Calculated properties

| Formula | Space group | Case | Theory | Remark | Result |
|---|---|---|---|---|---|
| AgCuBi2Se4 | I-4 | at 4 GPa | DFT (r2SCAN) | - | lattice constant a 5.940 Å; lattice constant c 12.60 Å; density 6.764 g/cm³; mean distance to the nearest neighbour 2.499 Å; mean distance from the Bi site to its 4 nearest neighbours 2.795 Å |
| intermetallic PdAg | Pmmn | - | r²SCAN-L | - | volume 16.4 Å³ per atom |
| KFeF6 (potassium iron fluoride) | R-3m | - | DFT (PBEsol) | doubtful | hole mass (harmonic mean over directions) 3.972 m_e |
| Ni2CuIn3 | Cmmm | - | DFT (PBEsol) | - | longitudinal speed of sound in a polycrystal 4.535 km/s; transverse speed of sound in a polycrystal 2.366 km/s; elastic Debye temperature 305.8 K |
| Zn6Te5S | Cm | +1% biaxial strain in the (001) plane | PET-MAD-S 1.6+D3(BJ) (machine-learned potential) | without LO-TO splitting | top optical phonon 278 cm⁻¹ |
| YLuH4S4Cl2 | Pm | - | DFT (r2SCAN) | - | static permittivity 7.1 |
| Ti4SnC2Se | P-6m2 | - | DFT (PBEsol) | without LO-TO splitting | top optical phonon 617 cm⁻¹ |
| antiferroelectric NaCN | - | - | rSCAN | - | calculated smallest direct gap 5.928 eV |